* tetragonal Bi14MoO24 (I4/m): r2SCAN with spin–orbit coupling magnitude of the valence-band spin splitting 0.00 meV, linear-in-k valence-band spin-splitting parameter 0.00 eV Å, CB spin splitting 0.00 meV, coefficient α of the linear-in-k spin splitting in the conduction band 0.00 eV Å
* orthorhombic Ba3TeO4Br2 (Amm2): r2SCAN+rVV10 E_hull 19 meV/atom, E_coh 4.83 eV atom⁻¹, volumetric mass density 5.39 g/cm^3, formation enthalpy with spin-orbit coupling -2.474 eV atom⁻¹
* orthorhombic Ta3V3B4 (Amm2): r2SCAN elastic modulus c11 495 GPa, elastic modulus c12 153 GPa, elastic modulus c13 151 GPa, elastic modulus c22 535 GPa, elastic modulus c23 156 GPa, elastic modulus c33 506 GPa
* hexagonal SrNiAs (P-6m2): r2SCAN nearest-neighbour bond length d(Ni–As) 2.34 angstrom, nearest-neighbour bond length d(Sr–Ni) 3.26 angstrom